Simulation summary

1. Ga3Al2P3Sb2 [R3m]: revTPSS average DOS within approximately ±0.4 eV of the Fermi level 0.044 states/eV per atom
2. HgAs2 [P-3m1]: DFT (PBEsol) elastic stiffness coefficient c44 19.80 GPa, νH 0.312, polycrystalline longitudinal sound velocity 2.720 km/s, vt (polycrystal) 1.423 km/s, Debye temperature derived from elastic moduli 168.2 K